First-principles data

When Ba4Li3AgSb4 (barium lithium silver antimonide) (space group Imm2, #44) is calculated with DFT (PBEsol), the vt (polycrystal) is 2.222 km s⁻¹ and the Debye temperature from elastic constants is 233.8 K.
When BeCd2Se3 (beryllium cadmium selenide) (space group Cc, #9) is calculated with DFT (PBEsol), the vt (polycrystal) is 2.057 km s⁻¹ and the Debye temperature from elastic constants is 239.2 K.